Calculations on a neutral Al vacancy (site 3 of 3) in GaAl5As6 (Pmm2) (24-atom cell, from the pure elements) with TPSS (remark: doubtful: it includes the strain energy of another functional's geometry) yield a ΔE_f of 3.74 eV.
Calculations on a neutral Zn interstitial in Zn8SSe7 (R3m) (48-atom cell, from the pure elements) with HSE06 (remark: doubtful: it includes the strain energy of another functional's geometry) yield a ΔE_f of 3.34 eV.
Calculations on the Al_{As}⁰ defect (site 1 of 3) in Ga₄Al₂P₃As₃ (No. 6) (pure-element reservoirs, 24-atom supercell) with SevenNet-0+D3(BJ) (machine-learned potential) yield a ΔE_f of 2.39 eV.
With r²SCAN+D3(BJ), we obtain for a neutral S interstitial in SnPtS2Te2 (Pm) (24-atom cell, from the pure elements) a ΔE_f of 0.91 eV.
With GGA-PBEsol, we obtain for the Oᵢ⁰ defect in lanthanum titanium trioxide (LaTiO₃) (No. 167) (pure-element reservoirs, 30-atom supercell) a ΔE_f of -2.54 eV.
With MACE-MPA-0+D3(BJ) (machine-learned potential), we obtain for the v_{Sn}⁰ defect (site 1 of 2) in Sn₃SiO₈ (No. 71) (pure-element reservoirs, 36-atom supercell) a ΔE_f of 11.27 eV.
Calculations on a neutral C-on-Si antisite (site 2 of 6) in SnSi6C (P3m1) (32-atom cell, from the pure elements) with HSE06 (remark: doubtful: it includes the strain energy of another functional's geometry) yield a ΔE_f of 1.58 eV.
With mBEEF, we obtain for a neutral Al-on-As antisite (site 7 of 7) in In4GaAl2As7 (P1) (28-atom cell, from the pure elements) (remark: doubtful: it includes the strain energy of another functional's geometry) a ΔE_f of 3.18 eV.